LiScS2 (space group I41/amd) by mTASK → calculated min. direct gap 2.593 eV